crystal, case, method, remark, transition level above valence band of orthorhombic Hf0.5Zr0.5O2 (+2/0) [eV]
O vacancy near the interface of orthorhombic Hf0.5Zr0.5O2(100) on amorphous SiO2, "0.3 Å into the orthorhombic Hf0.5Zr0.5O2 from interface 2, at a site bonded to 1 Hf + 1 Si + 1 Zr", DFT-r2SCAN, one site in one model; the defect moves or rebonds away from this site; the same calculation in HSE06 missed its lab check, 3.04